HSE06 (partly with r²SCAN force constants) + T-matrix and Boltzmann transport predicts that C-site La in 3C-silicon carbide (F-43m) (charge state +3, off-center La, free-carrier scattering neglected, defect concentration 1×10²⁰ cm⁻³) (remark: the same calculation in r2SCAN missed its lab check on dopants that give free carriers; the defect's scattering is probably a little low; from a small supercell, whose images affect the defect strongly) has an average inverse relaxation time for phonon-defect scattering at 2 THz of 5.1 ns⁻¹, an average inverse relaxation time for phonon-defect scattering at 3 THz of 680 ns⁻¹, an average inverse relaxation time for phonon-defect scattering at 4 THz of 320 ns⁻¹, an average inverse relaxation time for phonon-defect scattering at 6 THz of 120 ns⁻¹, an average inverse relaxation time for phonon-defect scattering at 8 THz of 220 ns⁻¹ and an average inverse relaxation time for phonon-defect scattering at 12 THz of 210 ns⁻¹.